First-principles data

## PbHf3 [Pm-3n]
PET-OMat-S (machine-learned potential) results
volume: 22.5 Å³ per atom

## Zn2HgCdTe4 [Pm]
PET-OMat-S (machine-learned potential) results
volume: 33.0 Å³ per atom

## MgSiN2 [P-6m2]
rev-vdW-DF2 results
volume: 13.3 Å³ per atom

## SnMn3 [P6_3/mmc]
DFT-PBEsol results
volume: 13.2 Å³ per atom